According to r2SCAN+rVV10, the etch step Br2(g) → Br (on its neighbour Si and the site's own Si) + Br (on the site's own Si), with the surface's Si-Si (the named bond) parted (the first reaction of Br2 near the Si-Si back bond of (*Si)2SiBr2; once the site has reacted with 1 Br2) on Si(100)-(2×1), with one Br on each dimer atom (1.18 nm² cell) (remark: includes the strain of a crowded layer; one ligand starts as a bridge to another atom; the saddle covers only a later part of the step) has a Br···Br separation in the transition state, a bond that is broken of 2.34 angstrom and a lower bound on the imaginary-mode wavenumber of the transition state of 49 cm⁻¹.